Computed values

- Ba3Hf2O7 in the Ruddlesden-Popper structure, (001) film at -2% biaxial strain, space group Ccce, the ideal Ruddlesden-Popper cell's axes a ≤ b: r2SCAN+rVV10 (remark: not checked against measurements; its symmetry isn't settled) length of lattice vector a 4.077 angstrom, lattice parameter b 4.077 angstrom, c-axis lattice constant 22.024 angstrom, Vf.u. 183.07 Å3, average bond angle at anions shared by neighboring octahedra 177.5 deg
- perovskite-phase BaZrO3 with Al occupying 1 of the Zr sites and F occupying 1 of the O sites in 8 formula units, most favorable arrangement found, cell and ions relaxed, space group P4, referred to pseudo-cubic axes a ≤ b ≤ c: LDA (remark: not checked against measurements; its symmetry isn't settled) length of lattice vector a 4.099 angstrom, lattice parameter b 4.099 angstrom, c-axis lattice constant 4.149 angstrom, Vf.u. 69.72 Å3, average bond angle at anions shared by neighboring octahedra 173.4 deg
- rock salt GaN with Be on 8.33% of the cation sites and Hf on 8.33% of the cation sites, stress-free, one quasi-random Ga40Be4Hf4N48 cell: PBEsol (remark: not checked against measurements) unit-cell dimension a 4.254 angstrom
- calcium and zirconium co-doped AlN, hexagonal BN-like polymorph with planarity enforced, 8.33% and 8.33% of cation sites respectively, epitaxially strained to the (0001) plane of the wurtzite phase at 0% biaxial strain, single Al40Ca4Zr4N48 SQS: r2SCAN+rVV10 (remark: not checked against measurements) unit-cell dimension a 3.207 angstrom, c-axis lattice parameter 4.560 angstrom